Computed values

r²SCAN+rVV10 run on pristine Cu(111), RuO4 adsorbed, 0.88 nm² supercell finished: nearest-neighbour distance from the molecule's O to surface Cu = 1.97 Å, largest Ru-O bond stretch on adsorption = 14 %, Q_Bader(adsorbate) = -1.94 e